DFT results

According to rVV10, HfNb2Se6 (P-31m) has a bulk elastic modulus of 41 GPa.
At the PBEsol level, Mo3As2P (R32) shows a bulk elastic modulus of 213 GPa.
At the PBEsol level, Sc2SbS (R3m) shows a bulk elastic modulus of 81 GPa.
According to PBEsol, KBeSb (P-6m2) has a bulk elastic modulus of 34 GPa.
At the PET-OMat-S (machine-learned potential) level, Sr2Al3Ge (Pmm2) shows a bulk elastic modulus of 42 GPa.
At the PET-MAD-S 1.6+D3(BJ) (machine-learned potential) level, NaAlH4 (sodium aluminum hydride) (Cmcm) shows a bulk elastic modulus of 15 GPa.
At the PBEsol level, Li2MgSnSe4 (I-4) shows a bulk elastic modulus of 32 GPa.
According to PET-OMat-S (machine-learned potential), Re3FeB4 (Pm) has a bulk elastic modulus of 311 GPa.
At the PET-MAD-S 1.6 (machine-learned potential) level, ordered In0.5Al0.25Ga0.25S (Cm) shows a bulk elastic modulus of 34 GPa.
At the PBEsol level, Ba2TiS2Se2 (I4/mmm) shows a bulk elastic modulus of 58 GPa.
At the HSE06+D3(BJ) level, Cu2TeI5Br (P1) shows a bulk elastic modulus of 20 GPa.
At the PBEsol level, ordered AgIn0.5Ga0.5Se0.5Te1.5 (P1) shows a bulk elastic modulus of 49 GPa.
At the HISS level, Pd2PtSn (P4/mmm) shows a bulk elastic modulus of 189 GPa.
According to PBEsol, Hf2PtAu (Cmmm) (remark: doubtful: it relaxed to a cell whose proportions differ from the given one's by over 8%) has a bulk elastic modulus of 178 GPa.
At the PBEsol level, ordered In0.2Al0.8P0.6Sb0.4 (R3m) shows a bulk elastic modulus of 66 GPa.
According to PBEsol, Sr2Al2O5 (C2/m) has a bulk elastic modulus of 115 GPa.
At the HSE06 level, ordered Hf1.5Ti0.5CN (P-6m2) shows a bulk elastic modulus of 256 GPa.
At the PET-OMat-S (machine-learned potential) level, NaLi2P (R3m) shows a bulk elastic modulus of 25 GPa.
At the PBEsol level, BaAu2Al3 (P6/mmm) shows a bulk elastic modulus of 84 GPa.
At the PET-OMat-S (machine-learned potential) level, V2MoCr (F-43m) shows a bulk elastic modulus of 213 GPa.
According to PBEsol, TaNbMo2C3 (R3m) has a bulk elastic modulus of 290 GPa.
According to PET-MAD-S 1.6 (machine-learned potential), ordered In0.25Ga0.75P0.75Sb0.25 (P3m1) has a bulk elastic modulus of 66 GPa.
According to HISS, CaAlGaPo4 (I222) has a bulk elastic modulus of 27 GPa.
According to PBEsol, KGeO6I (P312) has a bulk elastic modulus of 59 GPa.